rhombohedral GaInO4Zn [R3m], Au atom occupying a Zn lattice site, ordered structure, +1 charge state by DFT (PBEsol) (remark: its small supercell probably lowers the symmetry) -> d_NN(Au–O) 2.02 Å, spring constant for stretching between gold and the closest oxygen atom 11.9 eV/Å², 2nd to 4th shortest Au–O interatomic distance 2.04 Å, k_stretch(Au–O) for the 2nd–4th closest O atoms to Au 10.4 eV/Å², Au–O distance (5th nearest O atom) 2.49 Å, Au–O stretching force constant for the 5th nearest O atom 1.2 eV/Å²